Computed values

1. pristine anatase TiO2(101), ordered monolayer of the carboxylic acid C12H25NO2 (R-COOH → RCOO* + H*, R = 11-aminoundecyl, H* on a surface anion), 2.58 × 10¹⁴ molecules/cm², 1 per cell: r²SCAN+rVV10 on rev-vdW-DF2 geometries (remark: not checked against measurements) per-molecule reaction energy ΔEr (from the uncoated surface and gaseous reactant, ΔEr < 0 favorable) -2.36 eV
2. bare rutile SnO2(110), ordered monolayer of C6H6O (R-OH → RO* + H*, R = phenyl, H* on a surface anion), 2.33 × 10¹⁴ molecules/cm², 1 per cell: rev-vdW-DF2 (remark: not checked against measurements; sensitive to the slab's thickness) per-molecule reaction energy ΔEr (from the uncoated surface and gaseous reactant, ΔEr < 0 favorable) -2.21 eV, areal reaction energy ΔE/A (uncoated surface and gas as reference, ΔE < 0 favorable) -5.2 eV/nm²
3. Nb(110) (clean surface), ordered monolayer of the amine C4H11N (R-NH2 → RNH2*, R = butyl), 3.72 × 10¹⁴ molecules/cm², 2 per cell: rev-vdW-DF2 (remark: not checked against measurements) per-molecule reaction energy ΔEr (from the uncoated surface and gaseous reactant, ΔEr < 0 favorable) -1.22 eV, areal reaction energy ΔE/A (uncoated surface and gas as reference, ΔE < 0 favorable) -4.5 eV/nm², work function Φ of the uncoated substrate 4.68 eV
4. bare RuAl(110), ordered monolayer of the carboxylic acid C12H24O2 (R-COOH → RCOO* + ½ H2, R = undecyl), 5.32 molecules per nm², 2 per cell: rev-vdW-DF2 (remark: not checked against measurements; r2SCAN+rVV10's magnetism here may be an artefact) per-molecule reaction energy ΔEr (from the uncoated surface and gaseous reactant, ΔEr < 0 favorable) -2.21 eV, areal reaction energy ΔE/A (uncoated surface and gas as reference, ΔE < 0 favorable) -11.7 eV/nm², work function Φ of the uncoated substrate 4.94 eV
5. W(110) (clean surface), ordered monolayer of the thiol C6HF5S (R-SH → RS* + ½ H2, R = pentafluorophenyl), 4.04 × 10¹⁴ molecules/cm², 2 per cell: optB88-vdW on rev-vdW-DF2 geometries (remark: not checked against measurements) per-molecule reaction energy ΔEr (from the uncoated surface and gaseous reactant, ΔEr < 0 favorable) -2.69 eV
6. uncoated TiN(100) substrate, ordered monolayer of the carboxylic acid C19H38O2 (R-COOH → RCOO* + ½ H2, R = octadecyl), 3.74 × 10¹⁴ molecules/cm², 1 per cell: optB88-vdW on rev-vdW-DF2 geometries (remark: not checked against measurements) per-molecule reaction energy ΔEr (from the uncoated surface and gaseous reactant, ΔEr < 0 favorable) -4.52 eV
7. bare wurtzite ZnO(10-10), ordered monolayer of the thiol C7H8S (R-SH → RS* + H*, R = benzyl, H* on a surface anion), 3.98 × 10¹⁴ molecules/cm², 2 per cell: optB88-vdW on rev-vdW-DF2 geometries (remark: not checked against measurements) per-molecule reaction energy ΔEr (from the uncoated surface and gaseous reactant, ΔEr < 0 favorable) -2.44 eV
8. bare Cu(110), ordered monolayer of the phosphonic acid C10H6F17O3P (R-PO(OH)2 → RPO3H* + ½ H2, R = 1H,1H,2H,2H-perfluorodecyl), 2.79 molecules per nm², 1 per cell: BEEF-vdW on rev-vdW-DF2 geometries (remark: not checked against measurements; a thicker slab binds a little more weakly) per-molecule reaction energy ΔEr (from the uncoated surface and gaseous reactant, ΔEr < 0 favorable) -2.24 eV